Computed values

Calculations on the point defect V_{Hf}⁰ (next to 6 C) in Hf₃Zr₃C₄N₂ in P3̄m1, no. 164 (supercell size: 36 atoms, reference: pure elements) with r2SCAN+D3(BJ)-ATM yield a defect formation energy of 8.34 eV.

With GGA-PBEsol, we obtain for a sheet of BSe (boron monoselenide) an electron affinity of 2.82 eV.